First-principles data

Q: What does HSE06 hybrid DFT give for the aluminum tantalum oxide AlTaO4 (I4_1md)?
A: The high-frequency dielectric constant is 4.08, the refr. index is 2.02, the birefringence is 0.032, the sub-gap reflectivity R is 0.114 and the electronic contribution to the polarizability is 7.48 Å³ per formula unit.

Q: What does r2SCAN and r2SCAN+rVV10 give for NaClO2·3H2O (P-1)?
A: The high-frequency dielectric constant is 2.22, the ionic dielectric constant is 1.78, the refr. index is 1.49, the birefringence is 0.102, the sub-gap reflectivity R is 0.039 and the electronic contribution to the polarizability is 8.94 Å³ per formula unit.